Simulation summary

| Crystal | Space group | Case | Functional | Remark | Result |
|---|---|---|---|---|---|
| monoclinic Co2Al5 | C2/m, No. 12 | (001) facet, 17.8 Å slab | LDA | - | calculated VBM–CBM gap 0.00 eV |
| MgCuAs | P4/nmm | - | PBE | - | electronic density of states near the Fermi level (within about 0.2 eV) 0.068 states/eV per atom |
| 2H-WSe2 | P63/mmc | Br substituting for Se, under +1% of biaxial strain in the (0001) plane, 6.25% Br | PBE+D3(BJ) | doubtful | net spin magnetic moment per cell 0.102 μ_B; largest on-site spin moment 0.024 μ_B |
| rhombohedral ScSbSe2Te | R3m, No. 160 | freestanding sheet, thickness 1 layer | PBE+D3(BJ) | doubtful | ionization potential 5.97 eV |
| CrCo | - | slab cut parallel to the (110) plane, ≈9-Å-thick layer, film plane {100} in the underlying cubic frame, outermost Cr exchanged for Mn | PBE | doubtful | E_vac − E_F 4.20 eV |
| Sc2FeO3S | P-6m2 | Sb substituting for S, 1 in 4 | PBEsol | - | unit cell dimension a 3.327 Å; lattice parameter c 10.61 Å; mean dopant–neighbour distance over the 6 closest atoms 2.817 Å; volumetric strain based on volume per atom 1.709 % |
| orthorhombic YScInN3 | Imm2, No. 44 | - | HSE06 | - | calculated VBM–CBM gap 2.29 eV |
| orthorhombic LaSbTe | Cmme, No. 67 | substitutional Nb on the Sb site (NbSb), (110) biaxial strain ε_∥ = +0.8% (ordered-cell indexing), 1 of 8 sublattice sites | PBE | - | substitution energy E_sub 3.41 eV |